| formula | symmetry | theory | ΔHf [eV/atom] |
|---|---|---|---|
| WTi2Se6 | P-31m | SCAN | -0.8 |